Relaxed structures from a DFT study of B on Si's site next to Sc on Si's site in SiC (P63mc); 4H polytype, on the Si site with 4 C at 1.88 to 1.89 Å

They can include metastable forms, forms that only their symmetry keeps from distorting, and reference structures, such as a clean host or a free molecule. Many lattices were held, and may come from another functional. Learned potentials proposed many of the starting structures, and made any amorphous part.

A supercell with the defect (1 B, 80 C, 1 Sc and 78 Si atoms), relaxed in r2SCAN:
160
Lattice="-6.1558 10.6622 0 7.6948 -2.6655 -10.0772 -12.3116 -5.3311 0" pbc="T T T"
Si -0.025 -5.321 -10.068
Si -1.533 -2.662 -10.076
Si 1.545 -2.677 -10.074
Si -7.695 -2.635 -10.076
Si -4.607 -2.648 -10.075
Si -9.221 0.009 -10.072
Si -3.01 0.012 -10.072
Si 0.059 -0.038 -10.068
Si -1.564 2.509 -10.052
Si -7.68 2.697 -10.065
Si -6.16 0.07 -10.047
B -4.781 2.786 -9.937
C -4.653 2.69 -8.274
C -6.159 -5.324 -8.189
C -3.087 -5.325 -8.187
C -7.691 -2.651 -8.192
C -4.616 -2.658 -8.19
C -1.542 -2.66 -8.185
C 1.544 -2.666 -8.183
C 4.616 -2.669 -8.193
C -9.226 0.005 -8.188
C -6.132 0.028 -8.188
C -3.074 0.006 -8.191
C 0.013 -0.005 -8.182
C 3.08 0.005 -8.195
C -10.776 2.665 -8.191
C -7.705 2.675 -8.182
C -1.551 2.653 -8.186
C 1.532 2.668 -8.192
C -6.169 5.343 -8.179
C 0.001 5.327 -8.187
C -3.084 5.32 -8.088
Si -4.622 -6.22 -7.566
Si -3.081 -3.551 -7.552
Si -6.154 -3.546 -7.562
Si 0.003 -3.55 -7.555
Si -7.692 -0.879 -7.559
Si -4.604 -0.891 -7.55
Si -1.533 -0.885 -7.555
Si 1.548 -0.895 -7.551
Si 4.61 -0.896 -7.573
Si -9.238 1.783 -7.559
Si -6.153 1.812 -7.564
Si -3.117 1.795 -7.584
Si -0.002 1.771 -7.553
Si 3.077 1.779 -7.565
Si -4.625 4.448 -7.552
Si -1.552 4.447 -7.551
Si 1.537 4.446 -7.558
Si -7.701 4.452 -7.555
Si -3.076 7.088 -7.56
Si -0.007 7.106 -7.562
C -7.712 -6.224 -5.687
C -9.238 -3.553 -5.67
C -6.159 -3.55 -5.669
C -10.77 -0.889 -5.663
C -7.69 -0.887 -5.666
C -1.541 -0.89 -5.662
C 1.539 -0.886 -5.655
C -12.314 1.775 -5.664
C -9.232 1.775 -5.666
C -6.151 1.777 -5.671
C -3.094 1.78 -5.68
C -0.005 1.774 -5.662
C -10.781 4.438 -5.675
C -7.699 4.44 -5.661
C -1.531 4.433 -5.651
C -6.154 7.108 -5.659
C -3.083 -3.561 -5.65
C -4.616 -0.906 -5.646
C -4.632 4.434 -5.647
C -3.075 7.118 -5.649
Si -6.181 -5.336 -5.096
Si -10.772 2.66 -5.052
Si -7.701 -2.669 -5.04
Si -4.621 -2.69 -5.005
Si -1.535 -2.669 -5.038
Si -9.231 0 -5.039
Si -6.151 0.001 -5.04
Si -3.079 0.002 -5.042
Si -0.002 -0.002 -5.035
Si 3.076 0.003 -5.038
Si -7.689 2.66 -5.046
Si -4.62 2.666 -5.033
Si -1.546 2.662 -5.042
Si 1.535 2.665 -5.04
Si -9.239 5.317 -5.048
Si -6.16 5.33 -5.034
Si -3.079 5.331 -5.048
Si 0 5.327 -5.039
Si -4.612 7.998 -5.034
Si -1.538 8.001 -5.042
C -10.781 -2.667 -3.152
C -7.709 -2.678 -3.154
C -6.147 -0.007 -3.161
C -3.081 -0.007 -3.161
C -7.675 2.647 -3.16
C -10.762 2.66 -3.162
C -1.544 2.66 -3.153
C -12.368 5.311 -3.243
C -9.24 5.293 -3.155
C -7.69 7.983 -3.158
C -9.235 -5.326 -3.142
C -12.311 0.002 -3.149
C -9.231 -0.003 -3.148
C -0.004 -0.005 -3.146
C -13.836 2.676 -3.136
C -4.611 2.66 -3.145
C -6.164 5.329 -3.141
C -3.075 5.337 -3.146
C -4.611 7.999 -3.144
C -4.628 -2.728 -3.049
Si -12.286 3.584 -2.566
Si -10.839 6.064 -2.572
Si -7.691 -4.451 -2.495
Si -10.778 -4.442 -2.516
Si -12.318 -1.777 -2.521
Si -9.242 -1.783 -2.516
Si -6.196 -1.772 -2.502
Si -3.049 -1.776 -2.498
Si -13.844 0.901 -2.526
Si -10.771 0.887 -2.524
Si -7.682 0.875 -2.514
Si -4.612 0.88 -2.516
Si -1.543 0.885 -2.513
Si -9.205 3.514 -2.527
Si -6.146 3.548 -2.519
Si -15.383 3.562 -2.521
Si -3.073 3.558 -2.521
Si -7.715 6.211 -2.524
Si -4.619 6.222 -2.52
Si -6.153 8.879 -2.515
C -6.291 -1.71 -0.663
C -12.029 3.867 -0.691
C -11.091 5.446 -0.69
C -9.12 8.944 -0.663
C -10.77 -4.434 -0.622
C -12.32 -1.755 -0.626
C -9.268 -1.777 -0.623
C -10.777 0.909 -0.628
C -7.681 0.882 -0.62
C -4.608 0.892 -0.624
C -1.53 0.912 -0.62
C -13.815 0.962 -0.624
C -9.142 3.461 -0.631
C -15.361 3.584 -0.623
C -6.134 3.555 -0.625
C -3.062 3.582 -0.625
C -13.787 6.195 -0.572
C -7.777 6.208 -0.627
C -4.63 6.231 -0.623
C -6.128 8.879 -0.621
Sc -10.822 7.71 -0.157
Si -13.846 -2.651 -0.001
Si -10.791 -2.655 0.001
Si -3.068 -0.009 -0.006
Si 0 0.003 -0.003
Si -4.599 2.672 -0.004
Si -6.18 5.328 0
Si -7.695 8.009 0
